hybrid DFT (HSE06) gives the complex formed by a fluorine-for-oxygen substitution and a silicon-for-hafnium substitution in monoclinic hafnium oxide (charge 0, spin 1/2, on the O site with 3 Hf at a mean 2.08 Å, about C1 symmetry, nucleus: F with 2 Hf at 2.07 to 2.19 Å, part of the defect, 2.54 Å from the atom with the most spin) (remark: in a test radical the isotropic part was over 25% off the all-electron value) a ¹⁹F isotropic hfc constant of 340 MHz and an anisotropic ¹⁹F hyperfine constant b (A∥ = a + 2b) of 35.5 MHz.